DFT results

With r2SCAN, we obtain for an O atom (bonded to 1 In, 1 Ga and 1 Zn; 3.11 Å from the defect) at an O vacancy holding one H (charge +1; as H on metal; the missing O was bonded to 3 In and 1 Zn; nearest metals Zn at 1.8 Å, In at 2.2 Å, In at 2.3 Å, In at 2.5 Å and Zn at 3.0 Å) in amorphous-phase InGaZnO4 (remark: such values missed their lab check; a learned potential made the glass) a ¹⁷O quadrupole coupling constant (C_Q) of 3.95 MHz and a quadrupolar asymmetry parameter η_Q of 0.81.
Calculations on CHCHCHCO* + O* -> CCHCHCO* + OH* on Rh (111) with harmonic transition-state theory on r²SCAN+rVV10//rev-vdW-DF2 (remark: the same calculation in rev-vdW-DF2 missed its lab check on barriers; the slab's lower magnetic state isn't used) yield a log10(k_f/s⁻¹) at 200 °C, per site at unit coverages of 0.0, a log10(k_f/s⁻¹) at 300 °C, per site at unit coverages of 2.4, a log10(k_f/s⁻¹) at 400 °C, per site at unit coverages of 4.0 and a log10 k_b (s⁻¹ per site, unit coverages) at 300 °C of 1.4.
With harmonic transition-state theory on RPBE//rev-vdW-DF2, we obtain for the reaction HF* + O* → OH* + F* on Ir(111) (remark: a lower minimum than the products' lies just after the saddle) a log10 k_b (s⁻¹ per site, unit coverages) at 300 °C of 12.9.
Calculations on Hf0.5Zr0.5O2:La (Pca2₁, 12.5% cation-site substitution, 3.12% of O sites vacant for charge balance) (stress-free, one quasi-random Hf14Zr14La4O62 cell) with HSE06 (remark: not checked against measurements; the polar phase is strongly distorted) yield a calculated energy band gap (counting any defect levels) of 5.33 eV.
With r²SCAN+rVV10, we obtain for an O atom (in C3H7O2Si; bonded to C; accepting 2 H bonds from O) of the adsorbed product of the step O-SiMe2(NMe2)* + HCOOH → O-SiMe2(O2CH)* + HNMe2 (earlier: SiMe2(NMe2)2 binds at O-H and loses NMe2 as HNMe2) on (101) surface of α-cristobalite SiO2 with a single-silanol density of 4.9 nm⁻² (coverage 0.61 per nm²) (remark: the product may have lower forms) an O–C bond length of 1.22 Å, a minimum H-to-acceptor distance in H-bonds accepted from oxygen donors of 1.74 Å and a z − z(top heavy atom of the adsorbate-free surface) of 1.2 Å.
Calculations on As on Si's site next to interstitial H in 4H-SiC (P63mc) (4H polytype, charge 0, Cs symmetry, local vibrational mode: the 3rd highest of 3) with HSE06 at r²SCAN's lattice yield a mode frequency (harmonic) of 1448 1/cm.
With r²SCAN with spin–orbit coupling + Boltzmann transport with a constant relaxation time, we obtain for YNi2B2 (C2/c, #15) (r2SCAN structure, axes b < c < a) (remark: the same calculation in r2SCAN missed its lab check on Hall coefficients for a constant mean free path; so anisotropic that a polycrystal's value can lie far from the mean) an orientationally averaged weak-field ordinary Hall coefficient at 295 K of 1.09 ×10⁻¹⁰ m³/C.
Calculations on Zr5Pb3Si (P6_3/mcm, #193) (r2SCAN structure) with PBEsol yield a specific Sharvin conductance, (0001) plane of 0.418 ×10¹⁵ S/m², a specific Sharvin conductance, (10-10) plane of 0.242 ×10¹⁵ S/m², a specific Sharvin conductance, (11-20) plane of 0.246 ×10¹⁵ S/m² and a specific Sharvin conductance, (10-11) plane of 0.378 ×10¹⁵ S/m².